- NaCa$_{2}$GeO$_{4}$F (space group P1): hybrid DFT (HSE06) volume 14.1 Å³ per atom